According to optPBE-vdW, HfTa2V3C6 [P4/mmm] has an atomic volume of 10.6 Å^3/atom.

According to vdW-DF2, ordered Zr0.5Ti0.5Se2 [P2/m] (+3% equibiaxial strain in (100), other strain components zero) has a computed bandgap of 0.15 eV.

According to r2SCAN+D3(BJ)-ATM, LiLuSi2O6 [R-3] has an atomic volume of 10.2 Å^3/atom.

According to GGA-PBEsol, Al3Rh2Mo [P4/mmm] (remark: without LO-TO splitting) has a maximum zone-center phonon frequency (no LO-TO splitting) of 401 1/cm.

At the GGA-PBEsol level, In3AlV2Hf [Fmm2] shows an atomic volume of 17.9 Å^3/atom.

According to GGA-PBEsol, AlAg2YGd2 [I4mm] has a net magnetic moment μ of 2.39 μB per atom.

At the PET-MAD-S 1.6 (machine-learned potential) level, Hf3NbC4 [P4/mmm] shows a G_VRH of 176.3 GPa, a Hill-averaged Young's modulus of 422.4 GPa, an elastic constant C11 of 465.3 GPa, an elastic constant C12 of 154.1 GPa, an elastic constant C13 of 79.61 GPa and an elastic constant C33 of 537.1 GPa.

At the PBEsol+D3(BJ) level, BiMgCaCl [R-3m] (remark: without LO-TO splitting) shows a maximum zone-center phonon frequency (no LO-TO splitting) of 261 1/cm.

At the GGA-PBEsol level, CdNi2Ga [P4/mmm] (on the lattice of MgNi2Ga) shows a bulk resistivity at room temperature of 8.3 uOhm cm.

According to SCAN, WHfSe2Te2 [P3m1] (lattice fixed to that of VWSe2Te2) has an electronic density of states near the Fermi level (within about 0.2 eV) of 0.352 states/eV per atom.

According to SCAN+rVV10, InCuNiHf [F-43m] has a formation enthalpy of -0.38 eV/atom.

According to GGA-PBEsol, In5PtCa [P4/mmm] has a bulk resistivity at room temperature of 14.0 uOhm cm.

At the rSCAN level, SrPt4In [F-43m] shows an electronic density of states near the Fermi level (within about 0.2 eV) of 0.328 states/eV per atom.

According to GW (G0W0@PBE), γ-titanium aluminide has an electronic density of states near the Fermi level (within about 0.2 eV) of 0.855 states/eV per atom and a mean magnitude of the group velocity on the Fermi surface of 3.991 10⁵ m/s.

At the TPSSh level, LaFClI [R3m] (under biaxial strain of -1.5% in the (0001) plane) shows a computed lowest direct bandgap of 3.819 eV.

According to EAM (force field), PtAl4 [R-3m] (on the lattice of NiAl4) has a frequency of the lowest Γ-point optical mode (negative values denote imaginary frequencies) of 66.11 1/cm.

According to LDA, ordered Ca5Mg0.5Cd0.5 [I4/mmm] (remark: doubtful: it includes the strain energy of another functional's geometry) has a formation enthalpy of -0.07 eV/atom.

At the r2SCAN+SOC level, MgSnS3 [R-3] shows a directional harmonic mean hole mass ⟨1/m_h*⟩⁻¹ of 0.815 mₑ.

At the r2SCAN+D3(BJ) level, AlGa2YN4 [Pmm2] (lattice fixed to that of ScGa2AlN4) shows a computed lowest direct bandgap of 2.992 eV.

At the PBEsol0 level, Au4Mg2Se5S3 [P1] shows a computed bandgap of 1.63 eV.

At the LDA level, Au3Pt [P4/mmm] shows an electronic density of states near the Fermi level (within about 0.2 eV) of 0.405 states/eV per atom and a mean magnitude of the group velocity on the Fermi surface of 7.817 10⁵ m/s.

According to GGA-PBEsol, Ru7Ag [P4/mmm] (lattice fixed to that of AgCu7) (remark: without LO-TO splitting) has a maximum zone-center phonon frequency (no LO-TO splitting) of 333 1/cm.

At the SevenNet-0 (machine-learned potential) level, CaGeF6 [R-3m] shows an atomic volume of 12.2 Å^3/atom.

At the PET-OMat-S (machine-learned potential) level, ZrPtNiZn [I-4m2] shows an atomic volume of 15.7 Å^3/atom.